| crystal | symmetry | theory | remark | ΔE_mix vs. Cm CdZn4Te5 and Cm CdMg4Te5 [meV per atom] |
|---|---|---|---|---|
| monoclinic ordered Cd0.2Mg0.3Zn0.5Te | Pm | DFT (LDA) | doubtful: it includes the strain energy of another functional's geometry | 10.91 |